Computed values

Within r²SCAN+rVV10, a surface Hf atom (bonded to 6 O, and to Ru of the adsorbate; 1.6 Å below the adsorbate-free surface's top heavy atom) beside the adsorbed product of the step O-H* + Ru(EtCp)(dmpd) → O-Ru(EtCp)* + Hdmpd (dmpd = 2,4-dimethylpentadienyl) on hydroxylated (-111) face of monoclinic-phase HfO<sub>2</sub> bearing 2.3 terminal and 2.3 bridging OH groups per square nanometer (adsorbate coverage of 0.76 per nm²) (remark: the product may have lower forms) is found to have a shortest bond length Hf-O of 2.00 Å, a longest bond length Hf-O of 2.27 Å and a bond length Hf-Ru (to the adsorbate) of 2.78 Å.